Simulation summary

compound  case  functional  PL FWHM (300 K, electron capture, initial charge +1) [eV]
tetragonal barium magnesium disilicate  Mg-on-Ba antisite (Mg_Ba)  r2SCAN with HSE06 band edges  0.74